DFT results

According to r2SCAN+rVV10, H2 adsorbed on a full inhibitor layer of acetylacetone (enol) (bound by Hacac → C5H7O2* + ½ H2; 2.5 per nm²) on bare Ru(0001) (1.57 nm² cell) (remark: this method missed its lab check on layers' densities and losses; the adsorbed molecule has a nearly broken bond) has an adsorption energy of the intact molecule, negative when bound of -0.48 eV.
According to HSE06-D3(BJ)//r2SCAN+rVV10, (cyclopentadienyl)tris(dimethylamido)hafnium adsorbed on a full inhibitor layer of butanal (bound by butanal → C4H8O*; 0.9 per nm²) on a-Si3N4 with 4.3 NH2/nm² and 4.3 NH/nm² (1.16 nm² cell) (remark: not checked against measurements; one patch of a glass that a learned potential made; the slab has a lower form) has an adsorption energy of the intact molecule, negative when bound of -1.28 eV.
According to optB88-vdW//r2SCAN+rVV10, (cyclopentadienyl)tris(dimethylamido)hafnium adsorbed on a full inhibitor layer of acetylacetone (enol) (bound by Hacac → C5H7O2* + ½ H2; 2.7 per nm²) on bare Cu(111) (1.48 nm² cell) (remark: not checked against measurements; the inhibitors move aside, over an unknown barrier) has an adsorption energy of the intact molecule, negative when bound of -1.02 eV.
According to r2SCAN+rVV10, bis(tert-butylimido)bis(dimethylamido)molybdenum adsorbed on a full inhibitor layer of butanethiol (bound by BuSH → C4H9* + S* + ½ H2; 2.7 per nm²) on pristine W(110) (1.48 nm² cell) (remark: not checked against measurements; the inhibitors move aside, over an unknown barrier) has an adsorption energy of the intact molecule, negative when bound of -0.89 eV.
At the r2SCAN+rVV10 level, (tert-butyl)phosphine adsorbed on a-Al2O3 with an OH site density of 7.2 sites/nm² (1.11 nm² cell) (remark: not checked against measurements; one patch of a glass that a learned potential made; the slab has a lower form) shows an adsorption energy of the intact molecule, negative when bound of -0.94 eV.
According to r2SCAN+rVV10, bis(ethylcyclopentadienyl)ruthenium adsorbed on a full inhibitor layer of acetic acid (bound by AcOH + OH* → C2H3O2* + H2O; 0.7 per nm²) on methylated amorphous SiO2 with 2.8 × 10¹⁴ Si-CH3/cm² and 1.4 × 10¹⁴ OH/cm² (SiOCH model) (1.45 nm² cell) (remark: not checked against measurements; one patch of a glass that a learned potential made; the slab may have a lower form) has an adsorption energy of the intact molecule, negative when bound of -0.69 eV.
At the optB88-vdW//r2SCAN+rVV10 level, PH3 adsorbed on a-HfO2 with an OH site density of 6.7 sites/nm² (1.19 nm² cell) (remark: not checked against measurements; one patch of a glass that a learned potential made) shows an adsorption energy of the intact molecule, negative when bound of -0.60 eV.
At the r2SCAN+rVV10 level, tricarbonyl(cycloheptatriene)molybdenum adsorbed on Si(100)-(2×1) with H-Si-Si-H surface dimers (one H per dimer atom) (1.18 nm² cell) (remark: not checked against measurements) shows an adsorption energy of the intact molecule, negative when bound of -0.55 eV.
At the r2SCAN+rVV10 level, H2 adsorbed on a full inhibitor layer of hexamethyldisilazane (bound by SiMe3(NHSiMe3) → Si2C6H18N* + ½ H2; 1.7 per nm²) on pristine TiN(100) (1.78 nm² cell) (remark: this method missed its lab check on layers' densities and losses) shows an adsorption energy of the intact molecule, negative when bound of -0.04 eV.
At the r2SCAN+rVV10 level, Mo(CO)6 adsorbed on a full inhibitor layer of HCOOH (bound by HCOOH → CHO2* + ½ H2; 7.2 per nm²), less one molecule per cell, on bare Mo(110) (1.54 nm² cell) (remark: not checked against measurements) shows an adsorption energy of the intact molecule, negative when bound of -0.92 eV.